Within r²SCAN, olivine Fe₂GeS₄ is found to have an energy above the convex hull of 42 meV per atom, a cohesive energy E_c of 4.03 eV/atom and a ρ_calc of 3.96 g/cm³. Within r2SCAN+rVV10, GdOI in P4/nmm is found to have an abs(C_Q) for O of 0.311 MHz, a highest zero-field quadrupole resonance frequency of the O nuclei of 0.093 MHz, an I-site V_zz of -4.97 ×10²¹ V/m², a η of the EFG at I of 0.00, an abs(C_Q) for I of 82.6 MHz and a highest zero-field quadrupole resonance frequency of the I nuclei of 24.8 MHz. Within r²SCAN, Cu4Au4Zn in I4/mmm is found to have a minimum gold–zinc bond distance d_min of 2.61 angstrom and a minimum copper–gold bond distance d_min of 2.66 angstrom. ZrRh6Ga5 in Cmmm was studied in r²SCAN, where its minimum rhodium–gallium bond distance d_min equals 2.57 angstrom and its minimum zirconium–rhodium bond distance d_min equals 2.71 angstrom. CsTlTcF6 in P42nm was studied in r²SCAN, where its electron effective mass m_e* along the c direction equals 35 m₀. Within r²SCAN, AlGa₆Ag₂ in P6̄m2, #187 is found to have a Drude plasma energy ħΩ_p of 9.12 eV, an rms band velocity at the Fermi level of 12.4 ×10⁵ m/s, an electrical resistivity times electron MFP of 8.02 ×10⁻¹⁶ Ω m², a lowest free-carrier plasma energy of 9.11 eV, a Drude plasma energy (maximum over directions) of 9.13 eV and a ρλ along the most favorable axis of 7.53 ×10⁻¹⁶ Ω m². InZnIrCa in C2/m, #12 was studied in r²SCAN, where its formation enthalpy equals -0.46 eV/atom. InCe₃Na₄S₈ in R3̄m, #166 was studied in HSE06, where its calculated E_gap equals 1.49 eV. Within r²SCAN, Sr2Au3Sn in Pmm2 is found to have a mean Bader charge on strontium atoms of 1.44 e, a mean Bader charge on gold atoms of -0.89 e and a mean Bader charge on tin atoms of -0.20 e. Within r²SCAN, SbAs₂P in P4mm, #99 is found to have a partial DOS of Sb 5s states at E_F per eV and Sb atom of 0.018, a partial DOS of Sb 5p states at E_F per eV and Sb atom of 0.069, a partial DOS of As 4s states at E_F per eV and As atom of 0.014, a partial DOS of As 4p states at E_F per eV and As atom of 0.088 and a partial DOS of P 3p states at E_F per eV and P atom of 0.075. Sn₂PdBa in Cmcm, #63 was studied in r²SCAN, where its formation enthalpy equals -0.75 eV/atom. Within r²SCAN, Ca₇H₁₂Cl₂ in P6̄, #174 is found to have a bandgap pressure coefficient α_P of 37.4 meV/GPa, a calculated hydrostatic deformation potential of the gap (dE_g/dlnV) of -1.84 eV, a calculated hydrostatic deformation potential of the lowest direct gap (dE/d ln V) of -0.66 eV and a bulk modulus (K) of 49.2 GPa. CaMn3Ge2 in P63/mmc was studied in r²SCAN, where its Ca-site V_zz equals -0.83 ×10²¹ V/m², its η of the EFG at Ca equals 0.00, its abs(C_Q) for Ca equals 0.820 MHz, its highest zero-field quadrupole resonance frequency of the Ca nuclei equals 0.176 MHz, its Ge-site V_zz equals 5.18 ×10²¹ V/m² and its η of the EFG at Ge equals 0.00. Within r²SCAN, Ba2Pd3CuGa4 in P-4m2 is found to have a mean Bader charge on barium atoms of 1.25 e, a mean Bader charge on palladium atoms of -0.89 e, a mean Bader charge on copper atoms of -0.33 e and a mean Bader charge on gallium atoms of 0.12 e. Within r²SCAN, InAuMg₄ in Pmmm, #47 is found to have a mean Bader charge on magnesium atoms of 1.43 e, a mean Bader charge on gold atoms of -3.24 e and a mean Bader charge on indium atoms of -2.46 e. Within r²SCAN, YSi₃N₅ in P2₁2₁2₁, #19 is found to have an elastic tensor component C44 of 98.4 GPa, an elastic tensor component C55 of 98.4 GPa and an elastic tensor component C66 of 113 GPa.